{"compound": "diamond cubic Si", "space_group": "Fd-3m", "system": "Al on Si's site next to Se on Si's site, charge 0, spin 1/2, about C3v symmetry, nucleus: Si with 3 Si at 2.34 Å and 1 Se at 2.50 Å, with the most spin, mean of 3 alike", "method": "HSE06", "remark": "probably depends on the cell's size; the isotropic part lacks core polarization", "smallest-magnitude principal value of the ²⁹Si hyperfine tensor [MHz]": -16.5, "²⁹Si principal hyperfine coupling constant (intermediate in magnitude) [MHz]": -16.7, "largest-magnitude principal value of the ²⁹Si hyperfine tensor [MHz]": -55.1}
{"compound": "4H-silicon carbide", "system": "Si_C-N_C pair, 4H polytype, charge 0, spin 1/2, on the hexagonal site of C and the quasi-cubic site of C, about Cs symmetry, nucleus: Si with 4 Si at 2.15 to 2.19 Å, part of the defect, 2.17 Å from the atom with the most spin", "method": "HSE06", "remark": "this charge is never the stable one; rough, as it's sensitive to the k-mesh; the isotropic part lacks core polarization", "smallest-magnitude principal value of the ²⁹Si hyperfine tensor [MHz]": -25.0, "²⁹Si principal hyperfine coupling constant (intermediate in magnitude) [MHz]": -26.9, "largest-magnitude principal value of the ²⁹Si hyperfine tensor [MHz]": -30.1}
{"compound": "zircon (ZrSiO₄)", "system": "Hᵢ-La_Zr pair, charge -1, spin 1/2, about C1 symmetry, nucleus: Si with 4 O at 1.59 to 1.68 Å, 3.94 Å from the atom with the most spin", "method": "HSE06", "remark": "this charge is never the stable one; the isotropic part lacks core polarization", "smallest-magnitude principal value of the ²⁹Si hyperfine tensor [MHz]": -5.54, "²⁹Si principal hyperfine coupling constant (intermediate in magnitude) [MHz]": -5.60, "largest-magnitude principal value of the ²⁹Si hyperfine tensor [MHz]": -7.00}
{"compound": "β-silicon nitride", "system": "Si_N-B_Si pair, charge +1, spin 1/2, on the N site with 3 Si at a mean 1.73 Å, about C1 symmetry, nucleus: Si with 4 N at 1.72 to 1.75 Å, 4.04 Å from the atom with the most spin", "method": "HSE06", "remark": "the isotropic part lacks core polarization", "smallest-magnitude principal value of the ²⁹Si hyperfine tensor [MHz]": -17.7, "²⁹Si principal hyperfine coupling constant (intermediate in magnitude) [MHz]": -17.9, "largest-magnitude principal value of the ²⁹Si hyperfine tensor [MHz]": -24.0}